Task: estimate the PBE0-D3(BJ) result for the gas-phase reaction Se(iBu)Cl → SeCl + iBu.
Answer: d(Se-C) to the leaving ligand in the reactant 1.943 Å, Σ(Wiberg-Mayer bond orders) to the leaving ligand 0.99, relaxed stretching force constant of the bond being broken 239 N/m, Q_Bader(L), L = leaving ligand, reactant geometry -0.01 e and electronic dissociation energy to frozen fragments 308 kJ/mol